Simulation summary

At the r2SCAN+rVV10 level, the point defect V_Ge⁰ in tetragonal La2GeMoO8 (I-4, tetragonal) (48-atom supercell, elemental reference states) shows a ΔE_f of 11.69 eV.